First-principles data

## LiHSeO3 (P212121, orthorhombic)
DFT-r2SCAN results
remark: signs depend on the cell's orientation
second-harmonic coefficient (d14): 0.35 pm/V

## MgZnTi2O6 (R3, rhombohedral)
DFT-r2SCAN results
remark: signs depend on the cell's orientation
second-harmonic coefficient (d11): 2.39 pm/V
second-harmonic coefficient (d33): 1.80 pm/V
second-harmonic coefficient (d22): -1.51 pm/V
second-harmonic coefficient (d31): 0.82 pm/V

## In4Sn3O12 (P1, triclinic)
DFT-r2SCAN results
remark: signs depend on the cell's orientation
second-harmonic coefficient (d22): 1.37 pm/V
second-harmonic coefficient (d12): 1.01 pm/V
second-harmonic coefficient (d33): 0.55 pm/V
second-harmonic coefficient (d14): -0.32 pm/V
second-harmonic coefficient (d31): 0.20 pm/V
second-harmonic coefficient (d16): 0.17 pm/V

## Cd4ZnTe5 (R3m)
DFT-r2SCAN results
remark: signs depend on the cell's orientation
second-harmonic coefficient (d33): -85.6 pm/V
second-harmonic coefficient (d22): 53.6 pm/V
second-harmonic coefficient (d31): 36.5 pm/V